DFT results

TiPd$_{2}$ (I4/mmm), uniaxial strain ∥ [100]: +3% / TASK / density of states N(E) averaged over approximately E$_{F}$ ± 0.2 eV: 0.481 states/eV per atom / ⟨v$_{F}$⟩: 4.177 10⁵ m/s
SnCu$_{3}$O$_{4}$ (Pc) / PBEsol / V/N: 12.1 Å³/atom
TaAlGe (Cmcm) / MS2 / density of states N(E) averaged over approximately E$_{F}$ ± 0.2 eV: 0.271 states/eV per atom
NbIrPb (F$\bar{4}$3m) / PET-OMat-S (machine-learned potential) / ΔE$_{f}$: -0.12 eV/atom
Ta$_{2}$Co$_{2}$Al (P4/mbm), biaxially strained by +3% in the (001) plane / MS-B86bl (remark: doubtful: the k-mesh, or the interpolation on it, may be too coarse) / density of states N(E) averaged over approximately E$_{F}$ ± 0.2 eV: 0.721 states/eV per atom
AlN (F$\bar{4}$3m), 6 GPa / evGW0@r2SCAN / calculated band gap: 5.30 eV; vs lab value: AlN (zincblende, F-43m) at ambient pressure: band gap = 5.4 eV (298 K)
Al$_{8}$As$_{3}$Sb$_{5}$ (R3m), 2 GPa / PBEsol / electron effective mass m*: 0.18 mₑ
Rh$_{2}$AgGe (P4/mmm), ordering with P4/mmm symmetry, 67% of pairs unlike / SCAN+rVV10 / calculated band gap: 0.00 eV
K$_{2}$TlPO$_{4}$ (Imm2), biaxially strained by -1.5% in the (001) plane / HSE06 / distance from oxygen to the furthest atom in its first coordination sphere: 1.549 Å / out-of-plane strain ε$_{⊥}$ for the (001) orientation: 0.892 %
CaZnSeTe (R3m) / HSE06 / electron effective mass m*: 0.16 mₑ
Re$_{3}$Ir (Pm$\bar{3}$m) / SCAN / density of states N(E) averaged over approximately E$_{F}$ ± 0.2 eV: 0.661 states/eV per atom / ⟨v$_{F}$⟩: 6.145 10⁵ m/s
In$_{2}$GeO (I$\bar{4}$2d) / SevenNet-l3i5 (machine-learned potential) (remark: without LO-TO splitting) / ω$_{max}$(Γ): 246 cm⁻¹
TaPd$_{2}$In (P4/mmm) / HSE06 / calculated band gap: 0.00 eV
Cu6Fe2GeS8 (P-4m2) / BEEF-vdW (remark: not the ground state) / density of states N(E) averaged over approximately E$_{F}$ ± 0.4 eV: 0.445 states/eV per atom / spin polarization near E$_{F}$: 29.64 % / max. atomic spin moment m$_{s}$: 2.870 Bohr magnetons
GdCuSTe (R$\bar{3}$m) / PBEsol+SOC / max. atomic spin moment m$_{s}$: 6.704 Bohr magnetons / maximum absolute m$_{orb}$ over all atomic sites: 0.066 Bohr magnetons
HfTiO$_{4}$ (P$\bar{4}$2$_{1}$m), biaxially strained by +1% in the (001) plane / r2SCAN / calculated direct band gap: 2.793 eV
Pb$_{6}$STe$_{5}$ (C2/m) / BEEF-vdW (remark: doubtful: it includes the strain energy of another functional's geometry) / ΔE$_{f}$: -0.41 eV/atom
CO$_{2}$ (P4$_{2}$/mnm), 4 GPa / GLLB-SC / calculated band gap: 10.62 eV
SrRu$_{2}$S$_{6}$ (P$\bar{3}$1m) / r2SCAN / compression modulus: 98 GPa
Pt$_{2}$Ni$_{3}$B$_{2}$ (C2/m) / OFR2 / density of states N(E) averaged over approximately E$_{F}$ ± 0.2 eV: 0.487 states/eV per atom
MgCd2Te3 (C2), +1.5% shear strain between [100] and [010] / PBEsol (remark: doubtful) / hole effective mass (harmonic mean over directions): 0.370 mₑ
Hf$_{3}$Cu$_{2}$AgS$_{8}$ (R$\bar{3}$m) / PET-OMat-S (machine-learned potential) / single-crystal elastic constant C44: 8.29 GPa / Poisson's ratio (Hill): 0.380 / polycrystalline longitudinal sound velocity: 4.093 km s⁻¹ / shear sound speed (polycrystalline): 1.801 km s⁻¹ / Debye temperature derived from elastic moduli: 221.8 K
LiZrCoSi (F$\bar{4}$3m), using the LiZrIrSi cell parameters / HSEsol / calculated direct band gap: 2.278 eV / hole effective mass (harmonic mean over directions): 1.054 mₑ / max. atomic spin moment m$_{s}$: 0.000 Bohr magnetons
C$_{10}$H$_{22}$Cl$_{4}$Se$_{2}$Sn (C2/c), 0.5 GPa / TM (remark: doubtful) / electron effective mass m*: 5.63 mₑ
SrSn3Ti4O12 (Amm2), -1.5% uniaxial strain along [010] / PET-OMat-S (machine-learned potential) / V/N: 14.1 Å³/atom
CsK$_{2}$InBr$_{4}$ (I4/mmm), 4 GPa / PBEsol / V/N: 32.4 Å³/atom
Y2Mn3NiSi4 (P-4m2) / r2SCAN / magnetization M: 0.83 μB per atom
Ca$_{2}$CoI$_{6}$ (P$\bar{3}$1m), 1 GPa / r2SCAN+rVV10 / max. atomic spin moment m$_{s}$: 2.533 Bohr magnetons
Mn (Fm$\bar{3}$m), 10 GPa / HSE06 / density of states N(E) averaged over approximately E$_{F}$ ± 0.2 eV: 0.510 states/eV per atom / ⟨v$_{F}$⟩: 8.791 10⁵ m/s
Fe2Si (P-3m1), -1.6% uniaxial strain along [0001] / r2SCAN (remark: doubtful) / magnetization M: 0.66 μB per atom
CaBi$_{2}$O$_{6}$ (P$\bar{3}$1m), +1% biaxial strain parallel to (10$\bar{1}$0), zero out-of-plane strain / HSE06 / calculated direct band gap: 2.943 eV / hole effective mass (harmonic mean over directions): 3.956 mₑ / E$_{strain}$: 1.393 meV atom⁻¹ / average in-plane stress (tensile positive): 1.879 GPa
W$_{2}$RuPt$_{9}$ (P4/mmm) / HSE06 / compression modulus: 290 GPa